DFT results

We ran PBEsol on ordered Ga0.5Al0.5P (#156) and found that its shear modulus (Hill average) is 47.68 GPa, its Young's modulus (Hill average) is 120.7 GPa, its elastic constant C11 is 155.9 GPa, its elastic constant C12 is 57.29 GPa and its elastic constant C13 is 41.41 GPa.
When Ta2VCN2 (Pm) is calculated with PBEsol, the density of states within about 0.2 eV of the Fermi level is 0.284 states/eV per atom.
We ran PBE on Al5NP3As (Cm) and found that its density is 2.797 g/cm³, its mean distance to the nearest neighbour is 2.211 Å, its lattice constant a is 19.78 Å, its lattice constant b is 3.757 Å, its lattice constant c is 5.248 Å and its β of the conventional cell is 105.4 °.
When a freestanding sheet of PtTe2 is calculated with PBEsol (remark: without LO-TO splitting), the highest zone-center phonon frequency is 183 cm⁻¹.